[PBEsol] CdHgSe₄Zn₂ (P3m1), ordered P3m1 structure with 40% unlike-atom pairs: unit-cell edge length a = 4.137 Å, unit-cell parameter c = 13.71 Å, ρ = 6.206 g/cc, mean nearest-neighbour distance = 2.498 Å
[PBEsol] Al₂NP (R3m), uniaxial strain ∥ [1-100]: +2%: ⟨ε_⊥⟩ = -0.488 %
[MACE-MPA-0 (machine-learned potential)] Co3PdTe4 (P2/m), -3.6% biaxial strain in the (100) plane: cell volume per atom = 18 Å3/atom
[PBEsol] In₆SSe₅, nanosheet: unit-cell edge length a = 6.876 Å, mean nearest-neighbour distance = 2.602 Å, geometric thickness (center to center of the outermost atoms) = 5.376 Å